Computed values

Compound	System	Theory	Remark	min. Ge-Ge bond distance [Å]	Maximum Ge–Ge bond length [Å]	Ge–In bond length to the adsorbate [Å]
Ge(100)-(2×1), with one H on each dimer atom	surface Ge atom (bonded to 3 Ge, and to In of the adsorbate; 0.1 Å above the adsorbate-free surface's top heavy atom) beside the adsorbed product of the step Ge-H* + InMe3 → Ge-InMe2* + CH4, coverage 0.78 per nm²	r²SCAN+rVV10	the product may have lower forms	2.46	2.52	2.64